With DFT (PBEsol), we obtain for FrAu₂CuTe₂ (C2/m) a formation energy of -0.27 eV/atom.

Calculations on Sr2ZnGa3 (Cm) with mBEEF (remark: doubtful: it includes the strain energy of another functional's geometry) yield a formation energy of -0.44 eV/atom.

Calculations on Ca₂Zn₃La (P4/mmm) with WC (remark: doubtful: it includes the strain energy of another functional's geometry) yield a formation energy of -0.24 eV/atom.

Calculations on LaBiO₄ (C2/c) with MACE-MPA-0+D3(BJ) (machine-learned potential) yield a formation energy of -2.24 eV/atom.

With DFT (PBEsol), we obtain for CsLi₂VO₄ (I4̄2m) a formation energy of -2.21 eV/atom.

With r2SCAN meta-GGA, we obtain for Ta3VPt4 (I4/mmm) a formation energy of -0.66 eV/atom.

Calculations on CaIrPtO6 (P312) with DFT (PBEsol) yield a formation energy of -1.23 eV/atom.

Calculations on Sr₂Bi₂Se₇ (Imma) with r2SCAN+D3(BJ) yield a formation energy of -0.87 eV/atom.

Calculations on TaGeSi (Fdd2) with vdW-DF-C09 (remark: doubtful: it includes the strain energy of another functional's geometry) yield a formation energy of -0.32 eV/atom.

With HSE06 hybrid DFT, we obtain for Ru₂Ge (Immm) a formation energy of 0.03 eV/atom.

Calculations on ZrAuAg (I4mm) with RPA@r2SCAN yield a formation energy of -0.34 eV/atom.

Calculations on W2B3 (Imm2) with SevenNet-l3i5 (machine-learned potential) yield a formation energy of -0.32 eV/atom.